Simulation summary

α-quartz SiO2 (P3221), B on Si's site next to C on Si's site, in its lowest form at each charge
functional: r2SCAN
remark: not checked against measurements
relaxation volume in charge state 0: -9.1 Å3

a 3-atom Ta cluster on bare cubic TaN(100), distorted, lowest form found, unreacted with the surface
functional: RPBE
remark: the same calculation in r2SCAN+rVV10 missed its lab check; rests on an intact structure that is metastable against reacting with the surface; a soft, vacancy-free slab, unlike the real crystal
binding energy per atom relative to isolated adatoms (positive = bound): 1.20 eV
energy to remove one atom from the cluster as an isolated adatom: 1.78 eV
formation energy per atom relative to the bulk metal: 1.95 eV
E$_{b}$/n relative to isolated gas-phase atoms (positive = bound): 5.52 eV

glassy InGaZnO$_{4}$, O atom (bonded to 2 In, 1 Ga and 1 Zn; 2.49 Å from the defect) at an O vacancy holding two H (charge 0; as two H on metals; the missing O was bonded to 2 In, 1 Ga and 1 Zn; nearest metals Ga at 2.1 Å, In at 2.2 Å, Zn at 2.3 Å, In at 2.5 Å and Zn at 3.2 Å)
functional: r2SCAN
remark: such values missed their lab check; a learned potential made the glass
¹⁷O quadrupolar coupling constant C_Q: -2.54 MHz
η (EFG): 0.37

Ga-Ta co-doped m-HfO$_{2}$ (P21/c), 12.5 cat% Ga and 12.5 cat% Ta, cell and ions relaxed to zero stress, single Hf$_{24}$Ga$_{4}$Ta$_{4}$O$_{64}$ SQS cell
functional: LDA
remark: not checked against measurements
shortest lattice parameter of the pseudocubic cell: 5.010 angstrom
intermediate axis length of the pseudocubic unit cell: 5.063 angstrom
longest pseudocubic lattice constant: 5.217 angstrom

wurtzite-structure BeO, stress-free, single domain
functional: HSE06
remark: not checked against measurements
elastic stiffness constant C$_{11}$: 464 GPa
elastic stiffness constant C$_{12}$: 128 GPa
elastic stiffness constant C$_{13}$: 91 GPa
elastic stiffness constant C$_{33}$: 502 GPa
elastic stiffness constant C$_{44}$: 150 GPa

amorphous Al$_{2}$O$_{3}$ with a surface OH density of 7.2 nm⁻², Cl atom (bonded to Hf; accepting an H bond from O) of intact adsorbed HfCp2Cl2, adsorbed at an areal density of 0.90/nm²
functional: PBEsol ΔSCF on r²SCAN+rVV10 geometries
remark: its lab check passed, but had no case like this; one small patch, and a learned potential made the glass; the surface is metastable, as it has a lower form
binding energy E$_{b}$ of the chlorine 2p3/2 level with respect to the vacuum level of the surface without adsorbates (calibrated to one measured line): 203.12 eV

tetragonal Ti$_{2}$N (P4$_{2}$/mnm), $\mathrm{F_{i}}$ diffusion, along the slowest direction, in the (001) plane
functional: r²SCAN+rVV10 + harmonic transition-state theory on rescaled r²SCAN geometries and vibrations
remark: not checked against measurements
common logarithm of the diffusion constant in m² s⁻¹ at 100 °C: -38.2
common logarithm of the diffusion constant in m² s⁻¹ at 400 °C: -24.5
common logarithm of the diffusion constant in m² s⁻¹ at 800 °C: -18.1
apparent activation energy of the diffusion coefficient at 400 °C: 2.29 eV
log10 of the diffusion pre-exponential factor D$_{0}$ (m²/s) at 400 °C: -7.4

bare Ru(0001), band of the symmetric Ru-O stretch of OH bonded to three Ru (mixed with the skeletal bend at Ru bonded to O and 9 Ru; one mode per cell) at the reacting site after the step H2O → OH* + H* (H2O dissociates at a bond to H), 1.0 nm² cell
functional: rev-vdW-DF2
remark: such values missed their lab check in r2SCAN+rVV10; the product may have lower forms
harmonic frequency ω: 437 cm-1